According to DFT-PBEsol, Al3PO7 (R3m) has an ε(0) of 7.5.
According to DFT-PBEsol, ordered Mg0.75Zn0.25S (P-43m) has an ε(0) of 7.3.
According to DFT-PBEsol, CsAcSe2 (P63/mmc) (on the lattice of CsAcS2) has an ε(0) of 10.6.
At the DFT-r2SCAN level, MgLuAlO4 (magnesium lutetium aluminum oxide) (Imma) (uniaxially strained by +2% along [010], zero transverse strain) shows an ε(0) of 13.1.
According to DFT-PBEsol, GaAl2PAs2 (I-4m2) has an ε(0) of 12.3.
At the DFT-PBEsol level, Cs5CuO2Te (P4/mmm) (at a pressure of 1.5 GPa) (remark: doubtful) shows an ε(0) of 10.7.
At the DFT-PBEsol level, copper zinc silicon sulfide (Pmn21) (at a pressure of 5 GPa) shows an ε(0) of 9.4.
According to r²SCAN+D3(BJ)-ATM, Ca3Ga2O6 (calcium gallium oxide) (I4/mmm) (at a pressure of 9 GPa) has an ε(0) of 21.5.
According to DFT-PBEsol, sodium hydride (P63/mmc) has an ε(0) of 10.3.
At the DFT-PBEsol level, half-Heusler LiZnAs (F-43m) (at 4.5 GPa) (remark: doubtful) shows an ε(0) of 15.8. When LiZnAs (zincblende, F-43m) at ambient pressure is measured, the static permittivity is 10.
According to DFT-r2SCAN, Al4InP3Se3 (Pmm2) has an ε(0) of 9.2.
According to DFT-r2SCAN, MgZn5S6 (magnesium zinc sulfide) (P3m1) has an ε(0) of 8.2.
At the DFT-PBEsol level, lime (calcium oxide) (biaxially strained by -0.8% in the (111) plane) shows an ε(0) of 15.2. As measured, unstrained CaO (Fm-3m) has a static permittivity of 11.95 (298 K).
According to DFT-r2SCAN, CsAg2YCl6 (R-3) has an ε(0) of 6.4.
According to r²SCAN+D3(BJ)-ATM, KRb3BeP2 (R3m) has an ε(0) of 7.8.
According to DFT-PBEsol, In2H2O2SeS (Pm) (remark: doubtful) has an ε(0) of 10.2.